{"compound": "LiRhAl₂", "space_group": "Fm-3m", "system": "lattice parameters set to LiRhGa₂ values", "method": "revPBE", "mean density of states in a window of roughly ±0.2 eV centred on EF [states/eV per atom]": 0.378, "average Fermi velocity [10⁵ m/s]": 8.020}
{"compound": "ScSbSeTe₂", "space_group": "R3m", "system": "biaxial ε∥ = -3%, (0001) plane", "method": "DFT (LDA)", "remark": "doubtful", "mean density of states in a window of roughly ±0.2 eV centred on EF [states/eV per atom]": 0.039}
{"compound": "Zr₂Ga", "space_group": "I4/mcm", "system": "lattice parameters set to Zr₂Ni values", "method": "DFT-PBE", "mean density of states in a window of roughly ±0.2 eV centred on EF [states/eV per atom]": 0.795}
{"compound": "Pt3Cd3SnSb", "space_group": "Pmm2", "system": "on the lattice of Pt3Zn3SnSb", "method": "DFT-PBEsol", "mean density of states in a window of roughly ±0.2 eV centred on EF [states/eV per atom]": 0.283}